Computed values

the aqueous oxidation of the Si-B bond of SiH2(OH)-BH3⁻ (a cluster model of boron-doped silicon) by HO2⁻, 3 further explicit waters, etchant at 1 mol/L, one-step oxidation
functional: B3LYP-D4/C-PCM
remark: this method missed its lab check; continuum solvation is poor at so high a charge
Gibbs free energy increase at 25 °C between the two points that define the ωB97M-V barrier: 84.7 kJ/mol